Calculated properties

r²SCAN gives a Ti_Y center in MgY2Sn9 [P4/mmm] (on 1 of 4 sublattice sites) a ΔE_sub of 2.31 eV.